[r²SCAN ΔSCF] amorphous InGaZnO4, O atom (of a hydroxyl; neighbours Zn at 1.93 Å (which has 4 O), In at 2.25 Å (5 O), In at 2.33 Å (4 O); H at 0.973 Å; 0.97 Å from the defect) at interstitial H (charge -1; as a hydroxyl; nearest metals Zn at 2.4 Å, Ga at 2.6 Å, In at 2.6 Å, In at 2.9 Å and Zn at 3.2 Å) (remark: a learned potential made the glass; it may ionize in a larger cell; metals trap two of the electrons, and in HSE06 such forms are almost never as stable as charge +1; includes a lasting rearrangement of the glass; without the cell's charged background, about 0.2 eV higher per unit of positive charge): core-level O 1s binding-energy shift (relative to its element's mean in the defect-free film) = 1.18 eV